Calculated properties

1. reaction MoH2Cp2* → MoH2(Cp)* + (Cp)* on Mo(110) precovered with 10.3 CO per nm², 1.75 nm² cell: harmonic transition-state theory on RPBE//rev-vdW-DF2 (remark: the saddle has no imaginary mode on a rigid slab; any barrier to entering the layer is left out; may be too fast, as any rise to the separated fragments isn't counted) log₁₀ of the reaction probability per gas-surface collision at 300 °C, without blocking by the layer -31.5
2. the reaction Ru(C6H6)(chd)* → Ru(cyclo[CCHCHCHCHCH])(chd)* + H* on Ru(0001) precovered with 7.5 CO per nm², 1.59 nm² cell, chd: 1,3-cyclohexadiene: harmonic transition-state theory on r2SCAN+rVV10//rev-vdW-DF2 (remark: the same calculation in rev-vdW-DF2 missed its lab check on clean surfaces' barriers; any barrier to entering the layer is left out) log₁₀ of the reaction probability per gas-surface collision at 300 °C, without blocking by the layer 0.0